Computed values

We ran r²SCAN on the (100) facet of β-Ca$_{2}$SiO$_{4}$ (P2$_{1}$/c) and found that its ionization potential is 6.10 eV.

When the (001) facet of SrDy$_{2}$O$_{4}$ (Pnma) is calculated with r²SCAN (remark: 4f levels left out), the ionization potential is 5.36 eV.